Calculated properties

r2SCAN with HSE06's shift gives amorphous Si69N16H15 at 2.211 g/cm³ (remark: a learned potential made the glass; this method failed a lab check: refractive index) an index of refraction at 633 nm of 3.594.

r2SCAN with HSE06's shift gives a-Sn₀.₄₃In₀.₃₁Ga₀.₁₄Zn₀.₁₂Ox (remark: a learned potential made the glass) an index of refraction at 633 nm of 2.072.

r2SCAN with HSE06's shift gives amorphous Si67N23H10 at 2.348 g/cm³ (remark: a learned potential made the glass; this method failed a lab check: refractive index) an index of refraction at 633 nm of 3.421.

r2SCAN with HSE06's shift predicts that a-Zn₀.₈Al₀.₂Ox (remark: a learned potential made the glass) has an index of refraction at 633 nm of 1.928.

r2SCAN with HSE06's shift gives a-Si₀.₆₄N₀.₁₆H₀.₁₅O₀.₀₅ (ρ = 2.135 g/cm³) (remark: a learned potential made the glass; this method failed a lab check: refractive index) an index of refraction at 633 nm of 3.238.

r2SCAN with HSE06's shift gives a-SiNH (atomic ratio Si:N:H = 69:24:7, ρ = 2.191 g/cm³) (remark: a learned potential made the glass; this method failed a lab check: refractive index) an index of refraction at 633 nm of 3.395.